| Crystal | Symmetry | System | Theory | Remark | Result |
|---|---|---|---|---|---|
| Sc4MnCrCo6 | C2/m | - | DFT-PBEsol | - | theoretical density 6.653 g cm⁻³; mean nearest-neighbour (NN) spacing 2.506 Å; lattice constant a 12.70 Å; b lattice parameter 4.214 Å; cell length c 7.298 Å; angle β between the conventional lattice vectors a and c 125.1 degrees |
| monoclinic CaCu3AuAl8 intermetallic | C2/m, monoclinic | - | DFT-r2SCAN | - | theoretical density 5.248 g cm⁻³; mean nearest-neighbour (NN) spacing 2.625 Å; lattice constant a 5.194 Å; b lattice parameter 12.55 Å; cell length c 6.745 Å; angle β between the conventional lattice vectors a and c 112.2 degrees |
| monoclinic Hf6ZrN7 (hafnium zirconium nitride) | C2/m, monoclinic | oxygen atom occupying a nitrogen lattice site (O_N) (site 3 of 4), 1 out of 21 | DFT-r2SCAN | - | ΔE_sub -1.0 eV |
| TaW4 | I4/m | (100) surface, 7.1 Å film | DFT-r2SCAN | - | work function φ 4.4 eV |
| tetragonal Zr2Pd9Cu intermetallic | P4/mmm, tetragonal | hafnium atom occupying a zirconium lattice site (Hf_Zr), 1 out of 4 | vdW-DF2 | doubtful: it includes the strain energy of another functional's geometry | ΔE_sub -0.1 eV |
| hexagonal Mg6Y6PdPtAg2Al2 | P-6, hexagonal | - | BEEF-vdW | - | electronic DOS in a window of about ±0.4 eV centered on the Fermi energy 0.729 states/eV per atom; mixing energy relative to Mg3Y3PtAgAl and Mg3Y3PdAgAl in the P-6 structure -0.438 meV per atom |
| tetragonal Mn3Fe intermetallic | I4/mmm, tetragonal | (1 0 0)-oriented surface, thickness t = 8.7 Å | DFT-PBEsol | doubtful | mean nearest-neighbour (NN) spacing 2.399 Å; z_max − z_min of the slab's atomic positions 7.180 Å; minimum distance between any two atoms 2.353 Å |
| W2Mo intermetallic | - | thin film exposing the (101) face, approx. thickness: 12 Å, orientation: {310} (parent cubic basis) | optB86b-vdW | - | electronic DOS in a window of about ±0.2 eV centered on the Fermi energy 0.772 states/eV per atom |